Computed values

Compound; Space group; Theory; Result
Mg2ZrO4; P4_122; r2SCANh; static dielectric constant 11.4
La3PbC; Pm-3m; r2SCAN meta-GGA; "shear modulus 43 GPa; Young's modulus 105 GPa"